C11b PdTi₂, uniaxial [100] strain of -2.25% | PBEsol+DMFT | calculated bandgap 0.00 eV